Q: What does PET-OMat-S (machine-learned potential) give for BaSrMg2SiGe (Imm2)?
A: The shear modulus (Hill average) is 26.43 GPa, the Young's modulus (Hill average) is 63.48 GPa, the highest zone-centre vibration of the computed cell is 275.0 cm⁻¹, the energy of mixing from BaSrMg2Si2 and BaSrMg2Ge2 in the P4mm structure is 0.644 meV/atom, the Poisson's ratio (Hill average) is 0.201 and the longitudinal speed of sound in a polycrystal is 4.350 km/s.